Q: What does rVV10 give for PtGa2S4 (C2/m)?
A: The average of the 6 shortest interatomic distances from the Pt site is 2.506 angstrom.